DFT results

According to GFN1-xTB (tight binding), Ga4PAs3 [No. 160] has an average volume per atom of 24 Å³ per atom.
At the PET-OMAD-S+D3(BJ) (machine-learned potential) level, GaAl2As3 [Imm2] (at 3 GPa) shows an average volume per atom of 21 Å³ per atom.